When gaseous BCl2(hmds) (hmds: bis(trimethylsilyl)amido) is calculated with PBE0-D3(BJ), the dipole moment μ is 2.79 D, the HOMO level is -7.57 eV, the theoretical ΔE<sub>HOMO</sub>-LUMO is 7.13 eV, the zero-point vibrational correction is 622.0 kJ/mol, the S° at T = 298 K is 580 J/(mol K) and the harmonic wavenumber of the strongest infrared band is 1339 cm^-1.